Within r²SCAN with HSE06 band edges, a TiNi3 contact to AlN (0001) (remark: this method failed its lab check) is found to have an n-SBH of 3.10 eV and a p-SBH of 2.51 eV.